TaSSe [No. 186] by vdW-DF-C09 -> cell volume per atom 19.9 Å3/atom